First-principles data

compound & space group & case & method & result \\
\hline
NaOH & #11 & (110) surface plane, top layer H, then NaO & r2SCAN+rVV10 & outer atoms move out from slab middle (H) 0.57 Å \\
Sm3Ru & Pnma & (100) surface, ending in 2 Sm over Ru & r2SCAN & outer atoms move out from slab middle (Sm) -0.31 Å \\
YNiB$_4$ & #139 & (111) surface plane, top layer 3 B, then 4 B & r2SCAN & outer atoms move out from slab middle (B) -0.18 Å \\
Na2CuCrF7 & Pnma & (110) surface, ending in half a plane of F over F, F, 2 F, 2 F, Na4Cu2Cr2, 2 F, 2 F, F, F, 2 F and F & r2SCAN+U & outer atoms move out from slab middle (F) -0.31 Å \\
hexagonal La₃ZnAlS₇(10-10) surface & P6₃ & terminated by half a plane of Zn over S & r2SCAN & outer atoms move out from slab middle (Zn) -0.69 Å \\
B2 PbSe & - & (110) surface plane, top layer PbSe, then PbSe & r2SCAN+rVV10 & outer atoms move out from slab middle (Pb) 0.01 Å; outer atoms move out from slab middle (Se) 0.04 Å \\
Cu3MgFe2O8 & R-3m & (10-11) surface, ending in half a plane of Cu over Fe & r2SCAN & outer atoms move out from slab middle (Cu) -0.27 Å \\
B$_2$SeS$_2$ & #109 & (110) surface plane, top layer BS, then Se & r2SCAN & outer atoms move out from slab middle (B) -0.50 Å; outer atoms move out from slab middle (S) 0.02 Å \\
Sr$_4$CaO$_5$ & #87 & (001) surface plane, top layer Sr$_4$CaO$_5$, then Sr$_4$CaO$_5$ & r2SCAN & outer atoms move out from slab middle (O) -0.09 Å; outer atoms move out from slab middle (Sr) -0.01 Å; outer atoms move out from slab middle (Ca) -0.16 Å \\
Ti$_5$C$_4$O & #166 & (0001) surface plane, top layer half a layer of O, then Ti & r2SCAN & outer atoms move out from slab middle (O) -0.28 Å \\
Ru2Ge3 & Pbcn & (010) surface, ending in Ru over RuGe2 & r2SCAN & outer atoms move out from slab middle (Ru) -0.15 Å \\
Nb$_5$Se$_4$ & #87 & (110) surface plane, top layer Se, then Nb & r2SCAN & outer atoms move out from slab middle (Se) 0.02 Å \\
Bi$_3$(TeO$_6$)(BO$_3$) & #173 & (10$\bar{1}$0) surface plane, top layer 2 O, then O & r2SCAN & outer atoms move out from slab middle (O) -0.06 Å \\
NiAl$_3$ & #62 & (110) surface plane, top layer NiAl, then 2 Al & r2SCAN & outer atoms move out from slab middle (Ni) -0.14 Å; outer atoms move out from slab middle (Al) -0.16 Å \\
Sn5TeSe4 & I4 & (110) surface, ending in half a plane of SnTe over SnSe & r2SCAN+rVV10 & outer atoms move out from slab middle (Sn) -0.18 Å; outer atoms move out from slab middle (Te) 0.05 Å \\
CuMoO4-III & P-1 & (111) surface, ending in 2 O over O & r2SCAN & outer atoms move out from slab middle (O) -0.11 Å \\